Calculated properties

When the (100) surface of NpPd2Ge2 in I4/mmm (4.1 Å film) is calculated with r²SCAN, the surface energy is 1.21 J/m². When a neutral Mg antisite on the Pt site (next to 4 Mg and 8 Pt) in MgPt3 intermetallic in Cmmm, orthorhombic (32-atom simulation cell, Pt-rich chemical potentials) is calculated with PBEsol, the formation energy is 1.70 eV. We ran PBEsol on the (110) surface of Y2AuAg3 intermetallic in P4mm, tetragonal (5.2 Å thick film) and found that its work function is 3.47 eV. We ran PBEsol on a P substitutional on Sb (site 3 of 3) in Ga4InAs2Sb3 in R3m, rhombohedral (1 out of 9) (remark: doubtful: it relaxed to a cell whose proportions differ from the given one's by over 8%) and found that its density of states within about 0.4 eV of the Fermi level is 0.040 states/eV per atom. When the rubidium nickel sulfide Rb2Ni3S4 in Fmmm, orthorhombic is calculated with PBEsol, the volume is 21.6 Å³ per atom. When a neutral O vacancy (next to 6 Zn) in Mg3Zn4O7 in C2/m (28-atom cell) is calculated with r²SCAN, the mean outward shift of the defect site's first shell of neighbours is -0.085 Å and the largest shift of a host atom is 0.114 Å. We ran HLE17 on Fr2NiH2F2 in Fmmm and found that its theoretical band gap is 1.55 eV. We ran HSE06+D3(BJ) on Si3GeS8 in P1 (remark: doubtful: it includes the strain energy of another functional's geometry) and found that its energy of mixing from SiS2 and GeS2 in the P21/c structure is 0.922 meV/atom. When the (11-20) surface of cesium lithium chromium bromide Cs2LiCrBr6 in P-3m1, trigonal (11.2 Å thick film) is calculated with vdW-DF2, the electron affinity is 4.75 eV. We ran PBEsol on the (110) surface of Sc4CoNi3 intermetallic in P4/mmm, tetragonal (8.8 Å thick film) and found that its work function is 3.66 eV. When MnFePtNi3 intermetallic in P4mm, tetragonal is calculated with MACE-MPA-0 (machine-learned potential), the shear modulus (Hill average) is 74.98 GPa, the Young's modulus (Hill average) is 196.2 GPa, the elastic constant C11 is 279.6 GPa, the elastic constant C12 is 60.62 GPa, the elastic constant C13 is 156.6 GPa and the elastic constant C33 is 250.3 GPa. We ran LDA on a sheet of CBiO3 in R-3m (2 layers) and found that its theoretical band gap is 2.06 eV.